Within DFT-r2SCAN, tetragonal RhPdIn2 (P4/mmm) is found to have an elastic stiffness constant C11 of 167 GPa, an elastic stiffness constant C12 of 147 GPa, an elastic stiffness constant C13 of 145 GPa, an elastic stiffness constant C33 of 160 GPa, an elastic stiffness constant C44 of 70.7 GPa and an elastic stiffness constant C66 of 62.2 GPa. Within DFT-r2SCAN, trigonal La3PdGa5O14 (P321) is found to have an elastic stiffness constant C11 of 190 GPa, an elastic stiffness constant C12 of 114 GPa, an elastic stiffness constant C13 of 106 GPa, an elastic stiffness constant C33 of 256 GPa, an elastic stiffness constant C44 of 49.1 GPa and an elastic stiffness constant C14 of -10.0 GPa. orthorhombic V3Ru (Cmcm) was studied in DFT-r2SCAN, where its elastic stiffness constant C44 equals 144 GPa, its elastic stiffness constant C55 equals 72.1 GPa and its elastic stiffness constant C66 equals 74.2 GPa. Within DFT-r2SCAN, hexagonal Y3Pt2In3 (P-62m) is found to have an elastic stiffness constant C11 of 136 GPa, an elastic stiffness constant C12 of 70.8 GPa, an elastic stiffness constant C13 of 68.0 GPa, an elastic stiffness constant C33 of 112 GPa and an elastic stiffness constant C44 of 53.6 GPa. triclinic Rb2AgAsS4 (P-1) was studied in r2SCAN+rVV10, where its elastic stiffness constant C11 equals 42.2 GPa, its elastic stiffness constant C12 equals 15.8 GPa, its elastic stiffness constant C13 equals 12.5 GPa, its elastic stiffness constant C22 equals 40.0 GPa, its elastic stiffness constant C23 equals 12.3 GPa and its elastic stiffness constant C33 equals 35.2 GPa. Ca2MgCu2 (C2/c) was studied in DFT-r2SCAN, where its elastic stiffness constant C46 equals -0.8 GPa. CaTiF5 (C2/c) was studied in r2SCAN+U, where its elastic stiffness constant C46 equals -9.3 GPa. Within DFT-r2SCAN, YGaSi (I41md) is found to have an elastic stiffness constant C11 of 136 GPa, an elastic stiffness constant C12 of 61.5 GPa, an elastic stiffness constant C13 of 62.9 GPa, an elastic stiffness constant C33 of 210 GPa, an elastic stiffness constant C44 of 62.3 GPa and an elastic stiffness constant C66 of 71.6 GPa. Within DFT-r2SCAN, HfZr2N (Cmc21) is found to have an elastic stiffness constant C44 of 62.3 GPa, an elastic stiffness constant C55 of 94.2 GPa and an elastic stiffness constant C66 of 65.0 GPa. Within r2SCAN+rVV10, Ta2Se9 (P-1) is found to have an elastic stiffness constant C45 of 4.4 GPa, an elastic stiffness constant C46 of 4.1 GPa and an elastic stiffness constant C56 of 7.1 GPa. Within DFT-r2SCAN, rhombohedral RbScO2 (R-3m) is found to have an elastic stiffness constant C11 of 227 GPa, an elastic stiffness constant C12 of 66.1 GPa, an elastic stiffness constant C13 of 39.0 GPa, an elastic stiffness constant C33 of 218 GPa, an elastic stiffness constant C44 of 44.5 GPa and an elastic stiffness constant C14 of 7.9 GPa. Within r2SCAN+rVV10, triclinic C3H9AsN6O4 (P-1) is found to have an elastic stiffness constant C24 of 14.3 GPa, an elastic stiffness constant C25 of 0.0 GPa, an elastic stiffness constant C26 of 16.6 GPa, an elastic stiffness constant C34 of 5.9 GPa, an elastic stiffness constant C35 of -12.8 GPa and an elastic stiffness constant C36 of 10.0 GPa. Within DFT-r2SCAN, tetragonal ScRhAu2 (P4/mmm) is found to have an elastic stiffness constant C11 of 239 GPa, an elastic stiffness constant C12 of 122 GPa, an elastic stiffness constant C13 of 133 GPa, an elastic stiffness constant C33 of 234 GPa, an elastic stiffness constant C44 of 94.4 GPa and an elastic stiffness constant C66 of 36.4 GPa. Within DFT-r2SCAN, SrSbO2F (P21/m) is found to have an elastic stiffness constant C46 of -3.3 GPa. Within DFT-r2SCAN, rhombohedral Sc6SeO12 (R-3) is found to have an elastic stiffness constant C11 of 291 GPa, an elastic stiffness constant C12 of 146 GPa, an elastic stiffness constant C13 of 122 GPa, an elastic stiffness constant C33 of 295 GPa, an elastic stiffness constant C44 of 108 GPa and an elastic stiffness constant C14 of -13.3 GPa. Within DFT-r2SCAN, Ge11Si18P3 (P1) is found to have an elastic stiffness constant C45 of 8.8 GPa, an elastic stiffness constant C46 of 2.7 GPa and an elastic stiffness constant C56 of -1.5 GPa. cubic ZrIrPdIn (F-43m) was studied in DFT-r2SCAN, where its elastic stiffness constant C11 equals 193 GPa, its elastic stiffness constant C12 equals 172 GPa and its elastic stiffness constant C44 equals 76.3 GPa. Within r2SCAN+rVV10, rhombohedral Ba2IrGa (R3m) is found to have an elastic stiffness constant C11 of 47.3 GPa, an elastic stiffness constant C12 of 34.3 GPa, an elastic stiffness constant C13 of 6.6 GPa, an elastic stiffness constant C33 of 23.7 GPa, an elastic stiffness constant C44 of 1.1 GPa and an elastic stiffness constant C14 of 0.5 GPa. monoclinic Y8Ag2Ga (C2/m) was studied in DFT-r2SCAN, where its elastic stiffness constant C46 equals -0.3 GPa. Within DFT-r2SCAN, tetragonal MgCo3Ga2 (P4/mmm) is found to have an elastic stiffness constant C11 of 189 GPa, an elastic stiffness constant C12 of 78.4 GPa, an elastic stiffness constant C13 of 65.6 GPa, an elastic stiffness constant C33 of 188 GPa, an elastic stiffness constant C44 of 107 GPa and an elastic stiffness constant C66 of 113 GPa. Within DFT-r2SCAN, Hf2TiZn (P4/mmm) is found to have an elastic stiffness constant C11 of 151 GPa, an elastic stiffness constant C12 of 76.8 GPa, an elastic stiffness constant C13 of 107 GPa, an elastic stiffness constant C33 of 123 GPa, an elastic stiffness constant C44 of 83.1 GPa and an elastic stiffness constant C66 of 42.7 GPa. Within DFT-r2SCAN, tetragonal Mg2Ir5GaB2 (P4/mbm) is found to have an elastic stiffness constant C11 of 382 GPa, an elastic stiffness constant C12 of 167 GPa, an elastic stiffness constant C13 of 139 GPa, an elastic stiffness constant C33 of 483 GPa, an elastic stiffness constant C44 of 111 GPa and an elastic stiffness constant C66 of 117 GPa. Within DFT-r2SCAN, orthorhombic Ta8B11 (Imm2) is found to have an elastic stiffness constant C44 of 214 GPa, an elastic stiffness constant C55 of 268 GPa and an elastic stiffness constant C66 of 270 GPa. Within r2SCAN+rVV10, rhombohedral Y8Ge3PTe4 (R-3m) is found to have an elastic stiffness constant C11 of 131 GPa, an elastic stiffness constant C12 of 34.2 GPa, an elastic stiffness constant C13 of 45.3 GPa, an elastic stiffness constant C33 of 117 GPa, an elastic stiffness constant C44 of 57.7 GPa and an elastic stiffness constant C14 of -17.7 GPa. Within DFT-r2SCAN, orthorhombic ZrCu5Al7 (Imm2) is found to have an elastic stiffness constant C11 of 236 GPa, an elastic stiffness constant C12 of 79.6 GPa, an elastic stiffness constant C13 of 62.3 GPa, an elastic stiffness constant C22 of 246 GPa, an elastic stiffness constant C23 of 71.8 GPa and an elastic stiffness constant C33 of 274 GPa. Zr3Cu4Si4 (Immm) was studied in DFT-r2SCAN, where its elastic stiffness constant C44 equals 71.3 GPa, its elastic stiffness constant C55 equals 88.3 GPa and its elastic stiffness constant C66 equals 128 GPa. Within DFT-r2SCAN, tetragonal InTiIrO6 (P42nm) is found to have an elastic stiffness constant C11 of 270 GPa, an elastic stiffness constant C12 of 200 GPa, an elastic stiffness constant C13 of 173 GPa, an elastic stiffness constant C33 of 413 GPa, an elastic stiffness constant C44 of 95.2 GPa and an elastic stiffness constant C66 of 185 GPa. triclinic Gd4Zr3O12 (P1) was studied in DFT-r2SCAN, where its elastic stiffness constant C11 equals 287 GPa, its elastic stiffness constant C12 equals 134 GPa, its elastic stiffness constant C13 equals 132 GPa, its elastic stiffness constant C22 equals 268 GPa, its elastic stiffness constant C23 equals 110 GPa and its elastic stiffness constant C33 equals 236 GPa. Within DFT-r2SCAN, ZnSb2O6 (P42/mnm) is found to have an elastic stiffness constant C11 of 252 GPa, an elastic stiffness constant C12 of 162 GPa, an elastic stiffness constant C13 of 139 GPa, an elastic stiffness constant C33 of 413 GPa, an elastic stiffness constant C44 of 93.8 GPa and an elastic stiffness constant C66 of 187 GPa. orthorhombic Bi3InSe6 (Cmc21) was studied in r2SCAN+rVV10, where its elastic stiffness constant C11 equals 85.3 GPa, its elastic stiffness constant C12 equals 25.3 GPa, its elastic stiffness constant C13 equals 42.6 GPa, its elastic stiffness constant C22 equals 70.6 GPa, its elastic stiffness constant C23 equals 32.5 GPa and its elastic stiffness constant C33 equals 75.8 GPa. Within DFT-r2SCAN, monoclinic CaLa2B10O19 (C2) is found to have an elastic stiffness constant C46 of 3.3 GPa. monoclinic BaSr2Al2Sb4 (C2/m) was studied in r2SCAN+rVV10, where its elastic stiffness constant C46 equals -4.0 GPa.